When SrCoAl4 (Pmma) is calculated with r2SCAN, the net magnetic moment μ is 0.00 μB per atom.
When Fe3Te (iron telluride) (Pmmn) (species: O2) is calculated with r2SCAN, the energy released on O2 uptake is 5.74 eV per molecule and the O2 mass uptake (step 1) is 14.5 %.
We ran r2SCAN on Co3Ge (P63/mmc) and found that its calculated bandgap energy is 0.00 eV.
When the (113) surface of Ti2MoSi (Ama2) is calculated with r2SCAN, the surface energy σ is 2.17 J m-2.